With DD-r²SCAN, we obtain for a pair made of carbon on the silicon site and the silicon vacancy (CSi–VSi) in 4H-silicon carbide (space group P6<sub>3</sub>mc, hexagonal) (most favourable atomic arrangement for each defect charge) (remark: the spin is unsure; not checked against measurements) a lowest principal elastic dipole moment at charge -2 and E<sub>F</sub> = E<sub>v</sub> (positive sign: defect expands the lattice) of -13.8 eV, an intermediate principal value of the elastic dipole tensor (positive = expansive) for charge state -2, Fermi level at the VBM of -13.2 eV and a maximum eigenvalue of the elastic dipole tensor P<sub>ij</sub> for q = -2 and E<sub>F</sub> = E<sub>VBM</sub> (positive = expansive) of 1.2 eV. With r²SCAN + T-matrix and Boltzmann transport, we obtain for As on Al's site in wurtzite AlN (space group P63mc) (charge -1, 1 unpaired electron, no free-carrier scattering, 1e20 defects/cm³) (remark: this method missed its lab check on dopants that give free carriers; the defect's scattering is probably a little low; leaves out scattering by the defect's spin or reorientation) a mean defect-induced phonon scattering rate at 2 THz of 3.4 ns⁻¹, a mean defect-induced phonon scattering rate at 3 THz of 210 ns⁻¹, a mean defect-induced phonon scattering rate at 4 THz of 200 ns⁻¹, a mean defect-induced phonon scattering rate at 6 THz of 150 ns⁻¹, a mean defect-induced phonon scattering rate at 8 THz of 140 ns⁻¹ and a mean defect-induced phonon scattering rate at 12 THz of 150 ns⁻¹. Calculations on gaseous Fe(CO)3(thf) (name: tricarbonyl(tetrahydrofuran)iron) with binary-encounter-Bethe (BEB) theory on Hartree-Fock orbitals with an ωB97M-V threshold (remark: not checked against measurements) yield an electron-impact total ionization cross section (TICS) at 8 eV of 0.321 Å², an electron-impact total ionization cross section (TICS) at 10 eV of 0.896 Å², an electron-impact total ionization cross section (TICS) at 12 eV of 1.39 Å², an electron-impact total ionization cross section (TICS) at 15 eV of 2.23 Å², an electron-impact total ionization cross section (TICS) at 20 eV of 5.46 Å² and an electron-impact total ionization cross section (TICS) at 30 eV of 12.0 Å². With r²SCAN, we obtain for Pb-doped GaN (P63mc, 1.39% of Ga sites substituted, 6.1×10²⁰ cm⁻³) (r2SCAN cell size and shape kept as before doping, periodically spaced neutral dopants, local point group 3m) (remark: not checked against measurements) an average first-shell distance around lead of 2.236 Å, a shortest Pb nearest-neighbor distance of 2.230 Å, a longest bond length around Pb of 2.254 Å, a Pb off-centering distance of 0.02 Å, a total moment μ<sub>tot</sub> per dopant of 0.97 Bohr magnetons and a mean bond distance between the atom to be replaced and its first neighbours in the perfect host crystal of 1.948 Å. Calculations on the reaction O-H* + SiH3(NiPr2) → O-SiH3* + HNiPr2 (first ligand exchange) on Si0.5Ge0.5(100), with OH on each dimer's Si and H on its Ge, on alternate sides of the row (1.22 nm² cell) with rev-vdW-DF2//r²SCAN+rVV10 (remark: r2SCAN+rVV10 missed its lab check on barriers; one random arrangement of the alloy) yield a barrier height referenced to the adsorbed state of 0.35 eV, a transition-state energy relative to the separated reactants of -0.33 eV, an E<sub>a</sub>,rev (from adsorbed products) of 0.77 eV and an overall reaction barrier, maximum energy rise from any state to a subsequent state, including product desorption of 0.35 eV. With RPBE, we obtain for orthorhombic YCoGe<sub>2</sub> (yttrium cobalt germanide) (space group Cmcm, orthorhombic) (remark: not checked against measurements) an electron-phonon coupling constant λ of 0.455, an a-axis transport EPC constant of 0.421, a λ<sub>tr</sub> along the b axis of 0.447, a λ<sub>tr</sub>,c of 0.442 and an ω<sub>log</sub> of 13.1 meV. With HSE06, we obtain for interstitial C near the interface of SiO2 on the polar faces of 4H-SiC (model 3) (0.6 Å into the amorphous SiO2 from interface 2, the C face, (000-1), of 4H-SiC against SiO2, bonded to 1 C + 1 O at charge +2, bonded to 1 C + 1 H + 1 O + 1 Si at charge -2) (remark: one site in one model; a charge may be bound only by the small cell; this method missed its lab check) an isotropic hyperfine constant a<sub>iso</sub> for C-13 on the atom carrying the most spin, charge state -1 of 38.7 MHz. With r²SCAN, we obtain for migration of the germanium interstitial in orthorhombic iridium monosilicide (space group Pnma, orthorhombic) (b is the shortest and c the longest lattice vector) a Bader atomic charge of germanium in the transition-state configuration of 0.32 e, a Ge magnetic moment at the saddle point of 0 Bohr magnetons, a relaxation volume at the saddle point of 19.2 Å^3, a nearest germanium-silicon distance at the transition state of 2.33 Å and a nearest germanium-iridium distance at the transition state of 2.44 Å.